Co2Al2PbSi in Imma by HISS → magnetic moment per atom 0.21 Bohr magnetons per atom
CsKMnF2Cl4 in I-4m2 by rMS-RPBEl → magnetic moment per atom 0.33 Bohr magnetons per atom
orthorhombic scandium iron oxide (ScFeO3) in Amm2, No. 38 by HSE (remark: not the ground state) → magnetic moment per atom 1.00 Bohr magnetons per atom
orthorhombic iridium chromium oxide (IrCrO4) in Cmmm, No. 65 by DFT-LDA → magnetic moment per atom 0.26 Bohr magnetons per atom
hexagonal Co-Ir compound Co2Ir in P-6m2, No. 187, on the lattice of Ru2Ir by DFT-LDA → magnetic moment per atom 1.27 Bohr magnetons per atom
CuAl2-type FeGe2, -2.4% uniaxial strain along [001], other dimensions held by r²SCAN → magnetic moment per atom 0.53 Bohr magnetons per atom
tetragonal Mn-Fe-Co-Al compound Mn2FeCoAl8 in I4/mmm, No. 139 by WC → magnetic moment per atom 0.22 Bohr magnetons per atom
hexagonal neodymium platinum palladium phosphide (Nd2PtPdP2) in P-6m2, No. 187, on the lattice of La2PtPdP2 by HSE12s → magnetic moment per atom 1.03 Bohr magnetons per atom